the H-transfer step from adsorbed CH3CH2I to the Ru(0001) surface, CH3CH2I* → CH3CHI* + H* was studied in optB88-vdW//rev-vdW-DF2 (remark: the same calculation in rev-vdW-DF2 missed its lab check; only an estimate, as no saddle converged; further bonds break past the saddle; the top lies below the separated reactants or products), where its activation barrier from the adsorbed reactant equals 0.23 eV and its energy of the transition state relative to the gas-phase reactant equals -1.16 eV.